Simulation summary

compound	symmetry	theory	result
K2LiOCl	No. 123	r²SCAN+SOC	spin splitting of the valence band 0.00 meV; k-linear spin-splitting coefficient of the valence band 0.00 eV Å; SOC-induced conduction-band spin splitting 0.00 meV; CB spin-splitting coefficient α 0.00 eV Å
Ca2P2S6	No. 14	r²SCAN+SOC	spin splitting of the valence band 0.00 meV; k-linear spin-splitting coefficient of the valence band 0.00 eV Å; SOC-induced conduction-band spin splitting 0.00 meV; CB spin-splitting coefficient α 0.00 eV Å
GaS	No. 58	r²SCAN+SOC	spin splitting of the valence band 0.00 meV; k-linear spin-splitting coefficient of the valence band 0.00 eV Å; SOC-induced conduction-band spin splitting 0.00 meV; CB spin-splitting coefficient α 0.00 eV Å
Zn2BeO3	Imm2	r²SCAN+SOC	spin splitting of the valence band 0.00 meV; SOC-induced conduction-band spin splitting 0.00 meV
C14H22O2	No. 4	r²SCAN+SOC	spin splitting of the valence band 1 meV; SOC-induced conduction-band spin splitting 0.00 meV
K3TcO5	No. 152	r²SCAN+SOC	spin splitting of the valence band 3 meV; SOC-induced conduction-band spin splitting 2 meV
Rb2AgF3	C2/c	r²SCAN+SOC	spin splitting of the valence band 0.00 meV; k-linear spin-splitting coefficient of the valence band 0.00 eV Å; SOC-induced conduction-band spin splitting 0.00 meV; CB spin-splitting coefficient α 0.00 eV Å
AlSbO4	I41md	r²SCAN+SOC	spin splitting of the valence band 0.00 meV; SOC-induced conduction-band spin splitting 0.00 meV; CB spin-splitting coefficient α 0.06 eV Å
LiZnBr3	No. 11	r²SCAN+SOC	spin splitting of the valence band 0.00 meV; k-linear spin-splitting coefficient of the valence band 0.00 eV Å; SOC-induced conduction-band spin splitting 0.00 meV; CB spin-splitting coefficient α 0.00 eV Å
LaAlS3	P21/c	r²SCAN+SOC	spin splitting of the valence band 0.00 meV; k-linear spin-splitting coefficient of the valence band 0.00 eV Å; SOC-induced conduction-band spin splitting 0.00 meV; CB spin-splitting coefficient α 0.00 eV Å
K2HfF6	No. 225	r²SCAN+SOC	spin splitting of the valence band 0.00 meV; k-linear spin-splitting coefficient of the valence band 0.00 eV Å; SOC-induced conduction-band spin splitting 0.00 meV; CB spin-splitting coefficient α 0.00 eV Å
CsRb3Ag2As2	Pm	r²SCAN+SOC	spin splitting of the valence band 3 meV; SOC-induced conduction-band spin splitting 0.00 meV; CB spin-splitting coefficient α 0.13 eV Å